rev-vdW-DF2//r²SCAN+rVV10 predicts that the reaction HCl(g) → HCl(surface, split or whole) on tetragonal SrTiO₃(001) with a TiO₂ top layer, initially bare, after 7.4 HCl per nm² are adsorbed (1.21 nm² cell) (remark: not checked against measurements; a rebuilt layer, which a real surface needn't reach) has a mean reaction energy between zero coverage and this coverage of -1.36 eV and a ΔEr averaged over the coverage interval starting at 5.0 nm⁻² and ending at this coverage of -1.00 eV.
LDA on r²SCAN+rVV10 geometries gives a free-standing (001) film of 6 cation layers cut from tetragonal (P42/nmc) Hf0.5Zr0.5O2 (indexed on a 3.6 × 3.6 × 5.2 Å cell, Hf and Zr in alternate planes, with 1 HF taken up on each face per 26 Å² cell) (remark: not checked against measurements; the film left that phase as it relaxed, and what it became depends on the search) a slab energy in excess of the bulk crystal and free HF at 0 K, divided by the total area of both surfaces of -0.169 J m⁻² and an energy above the monoclinic bulk (space group P21/c), with HF referenced to the free molecule at 0 K of 39.6 meV per cation.
transition-state theory with Eckart tunneling on r²SCAN-D4//ωB97X-D3(BJ) predicts that the reaction of Ta(CH₃)₃Cl₂ with HCl to form Ta(CH₃)₂Cl₃ and CH₄ in the gas phase (remark: the same calculation in ωB97M-V missed its lab check on rates) has a log10 rate constant (cm3 molecule-1 s-1, 100 °C, high-P limit) of -16.2, a log10 rate constant (cm3 molecule-1 s-1, 200 °C, high-P limit) of -15.5, a log10 rate constant (cm3 molecule-1 s-1, 300 °C, high-P limit) of -15.1 and a log10 rate constant (cm3 molecule-1 s-1, 400 °C, high-P limit) of -14.7.
r2SCAN predicts that Ni at the Cu(001)/TiN(001) coincidence interface (one solute atom per 0.83 nm², matched at 13:9 surface cells, rotated by 33.7°, TiN strained by 1.5% and 1.5%) (remark: not checked against measurements; an idealized interface, with no sites tried inside the TiN) has a solute segregation energy to the free Cu fracture surface relative to a substitutional site in bulk Cu (negative if bound) of 0.26 eV.
r2SCAN predicts that a nearest-neighbor P_Se–O_Se pair in 2H-WSe₂ (2H polytype, at the measured lattice, charge 0, C1 symmetry, local vibrational mode: the 7th highest of 7, mostly of atoms other than the defect's O and P, in a phonon gap) (remark: its lab check passed, but had no case like this) has a harmonic vibrational frequency of 158 cm-1.
r2SCAN gives In_C in cubic TiC (space group Fm3̄m, cubic) (remark: not checked against measurements) a defect formation energy of dissolved In, carbon chemical potential from diamond, In from its bulk of 6.34 eV.
r²SCAN on HSE06 geometries predicts that a nearest-neighbor Nb_Hf–In_Hf pair in m-HfO₂ (charge +1, spin 1/2, about C1 symmetry, nucleus: O with 3 Hf at 2.04 to 2.19 Å, 2.71 Å from the atom with the most spin) (remark: in a test radical the isotropic part was over 25% off the all-electron value) has an isotropic ¹⁷O HFCC of -14.0 MHz and an electron–nuclear dipolar coupling constant T for ¹⁷O (A∥ = A_iso + 2T) of -13.0 MHz.
r2SCAN gives Al substituted on the Si site at the CoSi₂ (fluorite) Σ3 (112)[11̄0] symmetric tilt boundary (0.96 solute atoms per nm²) (remark: not checked against measurements) a segregation energy at the most favourable site relative to the corresponding bulk CoSi₂ site, negative if bound of -0.58 eV.
PBEsol on HSE06 geometries predicts that Hg_C in cubic C (space group Fd3̄m, cubic) (charge 0, spin 1, about C2v symmetry, nucleus: C with 3 C at 1.49 to 1.50 Å and 1 Hg at 1.96 Å, with the most spin, mean of 2 alike) has a ¹³C isotropic hyperfine parameter a_iso of 17.3 MHz, a dipolar ¹³C hyperfine coupling constant T (A∥ = a_iso + 2T) of 22.7 MHz and a Voronoi spin population of the atom of 0.370 electrons.
r2SCAN gives a Zn atom (bonded to 4 O; 3.42 Å from the defect) at an O vacancy (charge 0; the missing O was bonded to 3 Ga; nearest metals Ga at 1.4 Å, Ga at 1.6 Å, Ga at 2.0 Å, Zn at 3.4 Å and Ga at 3.5 Å) in amorphous Ga-Zn-O with Ga:Zn = 2:1 (remark: not checked against measurements; a learned potential made the glass; with the core hole its sign may differ) an initial-state chemical shift of the Zn 1s binding energy from its mean in the defect-free film of 0.03 eV and an initial-state contribution to the Zn 1s binding energy shift, referenced to the same atom with no defect present of -0.14 eV.
PBEsol on HSE06 geometries gives a nearest-neighbor Sc_Al–Hf_Al pair in 2H-AlN (charge -1, spin 1, about Cs symmetry, nucleus: Al with 4 N at 1.87 to 1.92 Å, 4.63 Å from the atom with the most spin) (remark: the sign means little, as η is near 1) a ²⁷Al CQ of -1.71 MHz.
rev-vdW-DF2 gives an ordered monolayer of the thiol C11H24OS (R-SH → RS* + ½ H2, R = 11-hydroxyundecyl) on bare Rh(111) (4.02 molecules per nm², 1 per cell) (remark: not checked against measurements) a grafting energy per molecule from the vapour onto the ungrafted surface (favourable when negative) of -2.96 eV, an areal reaction energy ΔE/A (uncoated surface and gas as reference, ΔE < 0 favorable) of -11.9 eV/nm² and a bare-substrate work function of 5.47 eV.
rev-vdW-DF2 gives the AlH₃I* → AlH₂I* + H* step on Al-terminated D0₂₃-ZrAl₃(110) (remark: this method missed its lab check) an activation energy (Ea) relative to the adsorbed reactant state of 0.09 eV.
r2SCAN predicts that an O atom (bonded to 1 In and 3 Zn; 3.72 Å from the defect) at an O vacancy (charge +2; the missing O was bonded to 1 In, 1 Ga and 2 Zn; nearest metals Zn at 2.2 Å, Zn at 2.4 Å, Ga at 2.5 Å, In at 2.6 Å and Ga at 3.5 Å) in amorphous InGaZnO4 (remark: such values missed their lab check; a learned potential made the glass) has an electric quadrupole coupling constant C_Q of the O-17 nucleus of 3.46 MHz and an electric field gradient asymmetry parameter of 0.32.
r2SCAN gives near-interfacial V_O defect with one N atom added, a-ZrO₂ on a-Al₂O₃ (0.1 Å into the amorphous Al2O3 from interface 1) (remark: one site in one model; a nearby site is lower; a lower state of another sort isn't counted; not checked against measurements) an energy required to remove the N atom to a free neutral atom at fixed defect charge 0 of 6.61 eV.
r²SCAN ΔSCF on r²SCAN+rVV10 geometries predicts that a Mo atom (bonded to 2 O and 2 Cl, and to O of the surface) of intact adsorbed MoO2Cl2 on OH/H-terminated Ge(100)-(2×1) (one of each per dimer, all OH on the same side of the dimer row) (coverage 0.78 per nm²) (remark: its lab check passed, but had no case like this; its calibration, in a metal, may not carry over; less sure, as electrons probably drifted into a level that the hole pulls down; functionals disagree widely; less sure for a transition metal in a compound) has a Mo 3d5/2 core ionization energy (relative to the vacuum level of the surface with no adsorbate, calibrated using one experimental peak) of 236.20 eV.
ωB97M-V/SMD//B3LYP-D4 with no outer waters predicts that the aqueous conversion of [Mn(NO3)2(H2O)4] (pentagonal bipyramidal, sextet, ligand bound by 3 O) to [Mn(NO3)2(H2O)3] (pentagonal bipyramidal, sextet, ligand bound by 4 O) (balanced by liquid water; ligand, in any protonation state: nitrate) (remark: not checked against measurements) has a standard-state Gibbs free energy change (25 °C) of -3.5 kJ mol⁻¹.
HSE06 predicts that Co_Mg in rock-salt MgO (charge +2, spin 1/2, about D3d symmetry, nucleus: O with 6 Mg at 2.09 to 2.12 Å, 3.62 Å from the atom with the most spin, mean of 6 alike) has an oxygen-17 hyperfine interaction tensor eigenvalue closest to zero of -0.12 MHz, a ¹⁷O principal hyperfine coupling constant (middle by magnitude) of 0.12 MHz, a principal component of A(¹⁷O) with the largest absolute value of -0.84 MHz and a core-polarization contribution to the ¹⁷O isotropic hyperfine coupling constant of 0.11 MHz.
HSE06 gives K_Mo in 2H-MoTe₂ a (−1/0) defect level above the top of the valence band of 0.20 eV, a (−1/0) defect level below the bottom of the conduction band of 1.01 eV, a (−2/−1) defect level above the top of the valence band of 0.68 eV and a (−2/−1) defect level below the bottom of the conduction band of 0.53 eV.
HSE06 ΔSCF on r²SCAN+rVV10 geometries predicts that a C atom (in a molecule with no bond to the surface; bonded to 3 H and Si; one of 3 alike) of intact adsorbed SiMe3F on a-SiO₂ with OH coverage of 4.1 nm⁻² (coverage 0.69 per nm²) (remark: its lab check passed, but had no case like this; one small patch, and a learned potential made the glass; the surface is metastable, as it has a lower form) has a C 1s core ionization energy (relative to the vacuum level of the surface with no adsorbate, calibrated using one experimental peak) of 289.35 eV.
PBEsol on r²SCAN+rVV10 geometries gives SrZrO₃ perovskite (2 Na_Sr + 1 O vacancy per 8 f.u.) (lowest arrangement found, stress-free, space group Pm, pseudocubic axes a ≤ b ≤ c) (remark: not checked against measurements) an average a-axis dynamical effective charge of strontium of 2.43 e, a mean strontium dynamical effective charge along the b axis of 2.41 e, a mean Z*cc(Sr) of 2.51 e, an average a-axis dynamical effective charge of sodium of 1.12 e, a mean sodium dynamical effective charge along the b axis of 1.19 e and a mean Z*cc(Na) of 1.16 e.
RPBE//rev-vdW-DF2 predicts that the reaction Al(CH3CH(CH2)CH3)3* + CuCl* → Al(CH3CH(CH2)CH3)3Cl* + Cu* on Al/Cu-terminated η2-CuAl(001) (axes b < c < a) (remark: this method puts whole depositions too far uphill; a pose with a barely broken bond is lower) has a reaction energy at infinite separation of the adsorbed species of 0.26 eV.
r²SCAN+rVV10 predicts that the reaction O-Zr(NEtMe)3* + H2O → O-Zr(NEtMe)2(OH)* + HNEtMe (co-reactant's ligand exchange; following O-H* + Zr(NEtMe)4 → O-Zr(NEtMe)3* + HNEtMe; the grafted Zr is bonded to one O and one OH of the surface) on hydroxyl-covered (0001) face of hexagonal La₂O₃ with an areal density of 10.0 OH nm⁻² (1.20 nm² cell) (remark: not checked against measurements) has a pre-reaction adsorption energy, negative when bound of -0.86 eV, an energy of the separated products relative to the separated reactants of -0.27 eV, an energy of reaction from isolated reactants to adsorbed products, before any product desorbs of -1.47 eV and a desorption energy of the gaseous product of 1.21 eV.
r2SCAN gives Zn_N in tetragonal Nb₄N₃ (space group I4/mmm, tetragonal) (the lowest of the inequivalent sites) a Bader charge on Zn of -1.05 e, a magnetic moment on the Zn atom of 0 Bohr magnetons, a V_rel of 11.9 Å³ and a d_min(Zn-Nb) of 2.39 Å.